Computed values

1. the gas-phase dissociative electron attachment e⁻ + AsHI → AsI + H⁻: B2GP-PLYP-D3(BJ)//ωB97X-D3(BJ) (remark: not checked against measurements) minimum energy thermochemically required for the reaction at 0 K 2.15 eV
2. NiCl2 (10-14), reaction Ni* + 2 Cl* + PEt3(g) → Ni vacancy + NiCl2(PEt3)(g) at a top Ni atom (originally bonded to 5 Cl), 1.44 nm² supercell: RPBE//r2SCAN+rVV10 (remark: not checked against measurements; a structure isn't fully relaxed; another spin state is close in energy) energy change of the overall reaction per etched atom -0.01 eV
3. Si, Au interstitial, charge 0, spin 1/2, about Td symmetry, nucleus: Si with 4 Si at 2.35 to 2.36 Å, 4.55 Å from the atom with the most spin, mean of 12 alike: r2SCAN on HSE06 geometries (remark: this charge is never the stable one; probably depends on the cell's size; the isotropic part lacks core polarization) ²⁹Si Fermi contact term -2.00 MHz, b(²⁹Si) (A∥ = a + 2b) -0.96 MHz
4. reaction Al(CH3CH(CH2)CH3)3* → Al(CH3CH(CH2)CH3)2* + CH3CH(CH2)CH3* on Al-terminated θ-CuAl2(001): harmonic transition-state theory on RPBE//rev-vdW-DF2 (remark: no saddle, as the path falls straight to the products; the reactant is unbound in this method, so this means little) log10 kf(200 °C) in s⁻¹ 9.2, log10 kf(300 °C) in s⁻¹ 9.7, log10 kf(400 °C) in s⁻¹ 10.1
5. bare Mo(110) slab, reaction nPrCOOH → C4H7O2* + H* (by C-H scission; nPrCOOH = butanoic acid), 1.12 nm² supercell, gas pressure 10 Pa: transition-state theory on r2SCAN+rVV10 (remark: this method missed its lab check on sticking probabilities; assumes that the H is carried off; with estimated vibrations) log10(r_net / s⁻¹) per site at 150 °C, competing reactions neglected 4.4, log10(r_net / s⁻¹) per site at 250 °C, competing reactions neglected 4.4, log10(r_net / s⁻¹) per site at 350 °C, competing reactions neglected 4.4, log10(r_net / s⁻¹) per site at 450 °C, competing reactions neglected 4.3
6. the aqueous equilibrium [TiF2(OH)2(H2O)2] ⇌ [TiF2(OH)3(H2O)]⁻ + H⁺: r2SCAN-D4/SMD//B3LYP-D4 with no outer waters and a literature proton hydration energy (remark: the same calculation in ωB97M-V/SMD missed its lab check; the method's mean absolute error on like measurements is 4.0 log units) acid dissociation constant (pKa) at 25 °C 7.8
7. CCHCHCHO adsorbed on Ru(10-11): rev-vdW-DF2 (remark: this method missed its lab check) formation energy (gas-phase references: CH4, H2O, H2) 2.88 eV
8. gaseous TiMe, name: methyltitanium: binary-encounter-Bethe (BEB) theory on Hartree-Fock orbitals with an ωB97M-V threshold (remark: not checked against measurements; Hartree-Fock's electronic state may differ from DFT's) total ionisation cross section σ_ion for 8 eV electrons 0.594 Å², total ionisation cross section σ_ion for 10 eV electrons 1.24 Å², total ionisation cross section σ_ion for 12 eV electrons 2.06 Å², total ionisation cross section σ_ion for 15 eV electrons 3.28 Å², total ionisation cross section σ_ion for 20 eV electrons 5.05 Å², total ionisation cross section σ_ion for 30 eV electrons 6.96 Å²